monoclinic HfO2 [P21/c], Ir on Hf's site
functional: r2SCAN with HSE06 band edges
q$_{min}$ (lowest stable charge state): -5 e